First-principles data

Rb₂K₂Sb₂O₅ in Cm
functional: r2SCAN
electron mass (at 21° from the normal to the ab plane): 1.3 m_e
electron mass (along b): 1.5 m_e
electron mass (at 14° from [10−1]): 2.0 m_e

Zr₃Te₄ in P6₃/m
functional: r²SCAN+rVV10
shear modulus: 31.0 GPa
Young's modulus: 77.1 GPa
Poisson ratio: 0.24
density: 6.19 g/cm³
hydrostatic bulk modulus: 50.1 GPa
universal anisotropy index: 0.44

AcZnAl₃ in I4mm
functional: r2SCAN
absorption of a small sphere in water (400 to 700 nm): 9.4 μm²/μm³
absorption of a small sphere in water (700 to 1350 nm): 4.2 μm²/μm³

Fr2Pb2Ge2O7 in P-3m1
functional: r2SCAN
formation energy: -1.7 eV/atom

Tl₂CoI₄ in P2₁/m
functional: r²SCAN+U+rVV10
mean Bader basin volume (Tl): 32.9 Å³
mean Bader basin volume (Co): 14.9 Å³
mean Bader basin volume (I): 47.4 Å³

CaAl₄O₇ (calcium dialuminate) in Pmn2₁
functional: r2SCAN
energy above hull: 113 meV/atom
cohesive energy: 6.23 eV/atom
density: 2.71 g/cm³
expt.: CaAl4O7 (monoclinic, C2/c): density = 2.92 g/cm³

FeRh₃Ir₁₂ in P4/mmm
functional: r2SCAN
volume: 14 Å³/atom

Y₆Pd₂N in P2₁/c
functional: r2SCAN
mean Bader charge (Y): 1.36 e
mean Bader charge (Pd): -2.82 e
mean Bader charge (N): -2.07 e

Sc₂Rh₄GaAl in P4/mmm
functional: r2SCAN
colour CIELAB (L*): 74
colour CIELAB (a*): 11
colour CIELAB (b*): 9
colour CIELAB (C*): 14

CuAgIn₂ in Imm2
functional: r2SCAN
nearest neighbours (Cu–In): 2.67 Å
nearest neighbours (Cu–Ag): 2.80 Å

Ta₃W₂Mo₄ in P-3m1
functional: r2SCAN
shear modulus: 112 GPa
Young's modulus: 295 GPa
Poisson ratio: 0.31
density: 14.6 g/cm³
hydrostatic bulk modulus: 263 GPa
universal anisotropy index: 0.26

Na2CuMnO4 in P2/m
functional: r²SCAN+U
electron mass (along b): 1.2 m_e
electron mass (at 2° from [101]): 3.4 m_e
electron mass (at 3° from [10−1]): 43 m_e

Zr₂Ni₂GaSb in I-42d
functional: r2SCAN
calculated least direct gap with spin-orbit coupling: 0.71 eV

MnAmS₃ in Pnma
functional: r2SCAN
resistivity times mean free path along worst axis: 63.2 ×10⁻¹⁶ Ω m²
spin polarisation of current: 100 %

marcasite-type iron diphosphide in Pnnm
functional: HSE06
calculated band gap: 1.6 eV
expt.: band gap = 0.37 eV

Ti₂NiRuSb₂ in I-42d
functional: r2SCAN
formation energy: -0.7 eV/atom

C₂H₉N₂O₅PTi in P2₁/c
functional: HSE06
calculated least direct gap: 4.92 eV
calculated band gap with spin-orbit coupling: 4.92 eV

C₁₅H₁₉NO₄ in P-1
functional: r²SCAN+rVV10
electron density of states mass: 11 m_e
effective density of conduction states at 300 K: 9.4e+20 per cm³
distance to the next conduction band: 0.00 eV
hole mass: 6.5 m_e
hole density of states mass: 8.7 m_e
effective density of valence states at 300 K: 6.5e+20 per cm³

Zr₂NiSi in Amm2
functional: r2SCAN
electrons per atom (filled shells, Zr 4d): 3.1
band centre from the Fermi level (filled shells, Zr 4d): -1.96 eV
electrons per atom (filled shells, Ni 3d): 8.8
band centre from the Fermi level (filled shells, Ni 3d): -2.30 eV
electrons per atom (filled shells, Si 3p): 3.2
band centre from the Fermi level (filled shells, Si 3p): -3.00 eV

Ca₂Rh₅InGe₂ in P4/mbm
functional: r2SCAN
resistivity times mean free path along worst axis: 45.7 ×10⁻¹⁶ Ω m²

Sr₂La₂MgRuO₈ in P4/mmm
functional: r2SCAN
electrons per atom (filled shells, O 2p): 5.1
band centre from the Fermi level (filled shells, O 2p): -3.12 eV

CsCdPuTe3 in Cmcm
functional: r²SCAN+rVV10
sizes of spin moments (with spin-orbit coupling, Pu): 4.82 μB
net spin moment (with spin-orbit coupling): 4.87 μB per formula unit

Ca₂SnTe₃ in P-3m1
functional: r²SCAN+rVV10 shifted to the HSE06 gap
refractive index at 589 nm (across c): 3.90
refractive index at 589 nm (along c): 3.54

CaCuMg₃₀O₃₂ in P4/mmm
functional: r²SCAN shifted to the HSE06 gap
refractive index at long wavelengths: 1.65
electronic permittivity: 2.73
refractive index at 589 nm: 1.66
birefringence at long wavelengths: 0.009
birefringence at 589 nm: 0.011
Abbe number: 75